Simulation summary

According to phonons alone in r²SCAN, at 300 K, Li3Pd2 (R-3m) has a mean free path of electrons at 300 K in r2SCAN of 20.6 nm.

At the phonons alone in r²SCAN, at 300 K level, scandium monohydride (ScH) (P4/nmm, No. 129) shows a mean free path of electrons at 300 K in r2SCAN of 3.8 nm.

At the phonons alone in r²SCAN, at 300 K level, CaRhCuZn3 (P-6m2, No. 187) shows a mean free path of electrons at 300 K in r2SCAN of 10.1 nm.

At the phonons alone in r²SCAN, at 300 K level, ScRu2Sn (Fm-3m) shows a mean free path of electrons at 300 K in r2SCAN of 4.6 nm.

At the phonons alone in r²SCAN, at 300 K level, Nb2BeBP (P-6m2, No. 187) shows a mean free path of electrons at 300 K in r2SCAN of 13.1 nm.

At the phonons alone in r²SCAN, at 300 K level, ScRh2In (P4/mmm, No. 123) shows a mean free path of electrons at 300 K in r2SCAN of 15.7 nm.

At the phonons alone in r²SCAN, at 300 K level, LaNiGe3 (I4mm) shows a mean free path of electrons at 300 K in r2SCAN of 13.6 nm.

According to phonons alone in r²SCAN, at 300 K, LaZnSn (P-6m2, No. 187) has a mean free path of electrons at 300 K in r2SCAN of 4.6 nm.

According to phonons alone in r²SCAN, at 300 K, Lu3Ru3GeAs2 (P-62m, No. 189) has a mean free path of electrons at 300 K in r2SCAN of 13.7 nm.

According to phonons alone in r²SCAN, at 300 K, ScIr2Al (Fm-3m, No. 225) has a mean free path of electrons at 300 K in r2SCAN of 152.4 nm.

According to phonons alone in r²SCAN, at 300 K, LiHg3 (P63/mmc) has a mean free path of electrons at 300 K in r2SCAN of 4.8 nm.

According to phonons alone in r²SCAN, at 300 K, Li3CoNi3Al7 (R3m, No. 160) has a mean free path of electrons at 300 K in r2SCAN of 15.1 nm.

At the phonons alone in r²SCAN, at 300 K level, Li3Ce3BeB2 (P-62m, No. 189) shows a mean free path of electrons at 300 K in r2SCAN of 1.3 nm.

At the phonons alone in r²SCAN, at 300 K level, SrF (P4/nmm) shows a mean free path of electrons at 300 K in r2SCAN of 38.0 nm.

At the phonons alone in r²SCAN, at 300 K level, LaGa2Al2 (I4/mmm, No. 139) shows a mean free path of electrons at 300 K in r2SCAN of 6.7 nm.

At the phonons alone in r²SCAN, at 300 K level, Hf4Sn3B4 (R3m, No. 160) shows a mean free path of electrons at 300 K in r2SCAN of 19.8 nm.